Simulation summary

monoclinic CoNiB$_2$ (P2$_1$/m) was studied in GGA-PBE, where its average nearest-neighbor distance at the 7-coordinate Ni site equals 2.151 angstrom.